Computed values

Formula & Space group & Functional & Average volume per atom [Å^3/atom] \\
\hline
Li$_{7}$NbO$_{4}$F$_{4}$ & Fmm2, No. 42 & HSE06 & 8.5 \\
BaPt3P4 & P6/mmm & r2SCAN & 22.8 \\